[PET-OMAD-S (machine-learned potential)] C11b NbSi2 (I4/mmm), neutral Nb vacancy, 27-atom cell, Si-rich: energy of formation = 2.63 eV
[PBEsol] monoclinic WP₂(100), 11.1 Å thick: electronic density of states near the Fermi level (within about 0.2 eV) = 0.434 states/eV per atom
[PBEsol] monoclinic Pd₂Ni₅(100) (C2/m, monoclinic), 4.0 Å thick: specific surface energy = 2.41 J/m^2
[PBE] HfTiS4 (Pc) (remark: without LO-TO splitting): highest optical phonon frequency at Γ = 394 cm^-1
[r²SCAN] orthorhombic LaSbO₄(010) (Pbcn, orthorhombic), 6.5 Å thick: specific surface energy = 1.03 J/m^2
[LDA] trigonal ordered Ga₀.₅Al₀.₅N (P3m1, trigonal), neutral Ga vacancy (V_Ga), vs. pure elements, 36 atoms/cell (remark: doubtful: it includes the strain energy of another functional's geometry): energy of formation = 7.87 eV
[vdW-DF2] orthorhombic Bi₂Se₃(001), 17.1 Å thick (remark: doubtful: it includes the strain energy of another functional's geometry): specific surface energy = 0.31 J/m^2
[PBEsol] tetragonal KCo₂SbAs(100) (I4mm, tetragonal), 7.6 Å thick: electron work function = 3.57 eV
[PBE] In3Sn (Cmmm), Zn substituting for In (next to 10 In and 2 Sn), 1 in 24 (remark: doubtful): electronic density of states near the Fermi level (within about 0.4 eV) = 0.445 states/eV per atom
[r2SCAN+rVV10] monoclinic Ge₄STe₂Se (Pm, monoclinic): ΔE_f = -0.11 eV per atom
[PBE] orthorhombic CoAuSi₂(010) (Pmc2₁, orthorhombic), 18.1 Å thick: electron work function = 4.35 eV
[r²SCAN] trigonal Zn₃SSeTe (P3m1, trigonal): lattice parameter along the a axis = 4.046 angstrom, c-axis lattice parameter = 19.91 angstrom
[revPBE] zinc-blende GaAs(110) (F4̄3m, cubic), 16.0 Å thick: electron affinity = 3.86 eV [experiment: electron affinity 4.07 eV (single crystal, (110) face, photoelectric threshold minus gap)]
[PBEsol] tetragonal ordered Sc₀.₅Al₀.₅N(110) (P4/mmm, tetragonal), 8.7 Å thick: electron affinity = 2.42 eV
[PBEsol] wurtzite GaN, with +2% equibiaxial strain applied parallel to (0001): lattice parameter along the a axis = 3.245 angstrom, c-axis lattice parameter = 5.136 angstrom [experiment: unstrained GaN (wurtzite, P63mc): a = 3.19, c = 5.19 Å (300 K)]
[LDA] 4H-SiC, B-on-C substitution (B_C) (site 2 of 2), 1 of 16 replaced (remark: doubtful: it includes the strain energy of another functional's geometry): substitution energy = 2.14 eV